Computed values

initially clean Cu(111) surface with Br at a coverage of 1.5 × 10¹⁴ cm⁻², recoil ejection of CuBr from the surface, kick along the outward normal to the group CuBr as a whole with ligands that it shared with its neighbours, which has 9 Cu-Cu and 2 Br-Cu bonds to the surface and whose Cu lies 2.02 Å below the highest atom, 0.66 nm² cell at 0 K by r2SCAN molecular dynamics (remark: not checked against measurements) → kinetic energy left in the outward centre-of-mass motion of CuBr once free of the surface, estimated for a recoil of 5.29 eV 0.24 eV, kinetic energy left in the outward centre-of-mass motion of CuBr once free of the surface, estimated for a recoil of 7.147 eV 2.26 eV